DFT results

Na$_{2}$CaUF$_{8}$ [I$\bar{4}$m2] was studied in r2SCAN+U, where its magnetisation equals 0.14 T. LiCaWF8 [I-4] was studied in r2SCAN+U, where its magnetisation equals 0.088 T. BaIn$_{2}$PaBr$_{8}$ [P2/m] was studied in r2SCAN+rVV10, where its magnetisation equals 0.026 T. La$_{4}$ON$_{2}$ [R$\bar{3}$m] was studied in r2SCAN+rVV10, where its magnetisation equals 0.067 T and its spin polarisation at Fermi level equals 25 %. RaIrF6 [R-3m] was studied in r²SCAN, where its magnetisation equals 0.094 T. Within r²SCAN, TiMo$_{3}$Fe$_{8}$ [P3m1] is found to have a magnetisation of 1.51 T and a spin polarisation at Fermi level of 22 %. Li$_{7}$PuO$_{6}$ [R3] was studied in r2SCAN+U, where its magnetisation equals 0.25 T. Within r²SCAN, EuCu2 [Imma] is found to have a magnetisation of 1.45 T and a spin polarisation at Fermi level of 43 %. Within r²SCAN, Co$_{3}$Ni$_{4}$Pt$_{4}$ [Immm] is found to have a magnetisation of 0.90 T and a spin polarisation at Fermi level of -68 %. Sr$_{5}$Ga$_{2}$Sn [I4/mcm] was studied in r²SCAN, where its magnetisation equals 0.053 T and its spin polarisation at Fermi level equals 63 %. Rb$_{2}$Ce$_{2}$TiSe$_{6}$ [C2/m] was studied in r2SCAN+rVV10, where its magnetisation equals 0.066 T and its spin polarisation at Fermi level equals 97 %. Within r2SCAN+U+rVV10, RbMnRhCl6 [P312] is found to have a magnetisation of 0.23 T. Within r2SCAN+U, CoMn2(PO4)3 [P-1] is found to have a magnetisation of 0.17 T. Within r²SCAN, Ti$_{2}$Mn$_{2}$Ir$_{2}$AlSi [P$\bar{4}$m2] is found to have a magnetisation of 0.11 T and a spin polarisation at Fermi level of -77 %. Within r²SCAN, Ba$_{3}$Co$_{4}$Sn$_{16}$ [I4/mmm] is found to have a magnetisation of 0.021 T and a spin polarisation at Fermi level of 9 %. CaBePu$_{2}$N$_{4}$ [Cmcm] was studied in r²SCAN, where its magnetisation equals 0.86 T and its spin polarisation at Fermi level equals 100 %. NaLiSbCl$_{6}$ [P$\bar{3}$1c] was studied in r2SCAN+rVV10, where its magnetisation equals 0.053 T. La$_{6}$RhTe$_{2}$ [P$\bar{6}$2m] was studied in r2SCAN+rVV10, where its magnetisation equals 0.026 T and its spin polarisation at Fermi level equals 6 %. CeAm$_{2}$P$_{3}$ [Immm] was studied in r2SCAN+rVV10, where its magnetisation equals 1.05 T and its spin polarisation at Fermi level equals 100 %. Y$_{3}$IrIn [Fmmm] was studied in r²SCAN, where its magnetisation equals 0.018 T and its spin polarisation at Fermi level equals 14 %. Within r²SCAN, Co$_{5}$Si [C2/m] is found to have a magnetisation of 1.50 T and a spin polarisation at Fermi level of -58 %. PuO$_{2}$(O$_{2}$)·4H$_{2}$O [C2/c] was studied in r2SCAN+rVV10, where its magnetisation equals 0.15 T. Y3MgCo8 [R3m] was studied in r²SCAN, where its magnetisation equals 0.64 T and its spin polarisation at Fermi level equals -52 %. Within r²SCAN, Nb$_{3}$V$_{3}$Sn$_{2}$ [Pmm2] is found to have a magnetisation of 0.015 T and a spin polarisation at Fermi level of 6 %.